rev-vdW-DF2 run on solid Gd(C2H12B2N)3(thf) (C2H12B2N has SMILES [BH3-][N+]([BH3-])(C)C), molecular crystal, space group Pca21, 8 formula units per primitive cell, an ordered model of a disordered crystal (remark: this method missed its lab check on differences between like compounds; this functional's sublimation energies depend on the pseudopotentials) finished: static sublimation energy without vibrational contributions = 142.0 kJ mol⁻¹, estimated sublimation enthalpy ΔH_sub at 298 K (static ΔE_sub − 2RT) = 137.0 kJ mol⁻¹, negative of the intermolecular contribution to the lattice energy (−U_inter) = 147.8 kJ mol⁻¹, negative of the monomer deformation energy in the crystal (−E_def) = -5.8 kJ mol⁻¹
rev-vdW-DF2 run on solid Zn(C8H14NO)2 (C8H14NO has SMILES CC([O-])=CC(C)=NC(C)C), molecular crystal, space group Iba2, 4 formula units per primitive cell (remark: this method missed its lab check on differences between like compounds; this functional's sublimation energies depend on the pseudopotentials) finished: static sublimation energy without vibrational contributions = 139.8 kJ mol⁻¹, Δ_subH at 298 K = 134.8 kJ mol⁻¹, negative of the intermolecular contribution to the lattice energy (−U_inter) = 143.6 kJ mol⁻¹, negative of the monomer deformation energy in the crystal (−E_def) = -3.8 kJ mol⁻¹
r²SCAN-D4//rev-vdW-DF2 run on solid Pb(C14H23)2 (C14H23 has SMILES CC(C)c1cc(C(C)C)c(C(C)C)[cH-]1), molecular crystal, space group P-1, 1 formula unit per primitive cell (remark: the same calculation in rev-vdW-DF2 missed its lab check on differences between like compounds) finished: static sublimation energy without vibrational contributions = 134.4 kJ mol⁻¹, Δ_subH at 298 K = 131.0 kJ mol⁻¹, D4 term of the sublimation energy excluding zero-point and thermal effects = 97.7 kJ mol⁻¹
r²SCAN+rVV10//rev-vdW-DF2 run on the sublimation 1/2 Mg2(hmds)2(C7H12N3)2(s) → MgC13H30N4Si2(g) (C7H12N3 has SMILES C1CN=C2[N-]CCCN2C1), molecular crystal, space group Pbca, 4 formula units per primitive cell, an ordered model of a disordered crystal (remark: the same calculation in rev-vdW-DF2 missed its lab check on differences between like compounds) finished: static sublimation energy without vibrational contributions = 206.7 kJ mol⁻¹, estimated sublimation enthalpy ΔH_sub at 298 K (static ΔE_sub − 2RT) = 201.7 kJ mol⁻¹
PBE0-D4//rev-vdW-DF2 run on solid Fe(C9H11O)(C5H5) (C9H11O has SMILES CCCC([O-])=C1C=CC=C1), molecular crystal, space group P212121, 4 formula units per primitive cell (remark: the same calculation in rev-vdW-DF2 missed its lab check on differences between like compounds) finished: static sublimation energy without vibrational contributions = 100.2 kJ mol⁻¹, Δ_subH at 298 K = 95.0 kJ mol⁻¹, D4 term of the sublimation energy excluding zero-point and thermal effects = 101.4 kJ mol⁻¹
PBE0-D4//rev-vdW-DF2 run on sublimation 1/2 Mg2(C9H21Si2)4(s) → MgC18H42Si4(g) (C9H21Si2 has SMILES C[Si](C)(C)C=C[CH-][Si](C)(C)C), molecular crystal, space group P21, 2 formula units per primitive cell (remark: the same calculation in rev-vdW-DF2 missed its lab check on differences between like compounds) finished: static sublimation energy without vibrational contributions = 151.6 kJ mol⁻¹, estimated sublimation enthalpy ΔH_sub at 298 K (static ΔE_sub − 2RT) = 146.6 kJ mol⁻¹
PBE0-D4//rev-vdW-DF2 run on solid Fe(C20H28) (C20H28 has SMILES CC(C)(C)C([c-]1cccc1)C([c-]1cccc1)C(C)(C)C), molecular crystal, space group Pbca, 8 formula units per primitive cell (remark: the same calculation in rev-vdW-DF2 missed its lab check on differences between like compounds) finished: static sublimation energy without vibrational contributions = 102.7 kJ mol⁻¹, estimated sublimation enthalpy ΔH_sub at 298 K (static ΔE_sub − 2RT) = 97.7 kJ mol⁻¹, D4 term of the sublimation energy excluding zero-point and thermal effects = 118.0 kJ mol⁻¹
PBE0-D4//rev-vdW-DF2 run on solid Fe(tBu-dad)2, molecular crystal, space group Pnma, 4 formula units per primitive cell (remark: the same calculation in rev-vdW-DF2 missed its lab check on differences between like compounds) finished: static sublimation energy without vibrational contributions = 102.3 kJ mol⁻¹, estimated sublimation enthalpy ΔH_sub at 298 K (static ΔE_sub − 2RT) = 97.3 kJ mol⁻¹, D4 term of the sublimation energy excluding zero-point and thermal effects = 125.6 kJ mol⁻¹
PBE0-D4//rev-vdW-DF2 run on solid Dy(C5Me5)2(allyl), molecular crystal, space group I-4, 4 formula units per primitive cell (remark: the same calculation in rev-vdW-DF2 missed its lab check on differences between like compounds) finished: static sublimation energy without vibrational contributions = 106.4 kJ mol⁻¹, estimated sublimation enthalpy ΔH_sub at 298 K (static ΔE_sub − 2RT) = 101.4 kJ mol⁻¹, D4 term of the sublimation energy excluding zero-point and thermal effects = 121.6 kJ mol⁻¹